Computed values

At the ωB97X-D3(BJ) level, the gas-phase conversion of Hf(CH₃O)₃F to Hf(CH₃O)₄ via protonolysis by CH₃OH with release of HF shows an entropy of activation at 298 K and 1 bar (singlet pathway, from separated reactants) of -155.3 J/(mol K) and a zero-point energy correction to the activation enthalpy from separated reactants (singlet pathway) of -2.9 kJ/mol.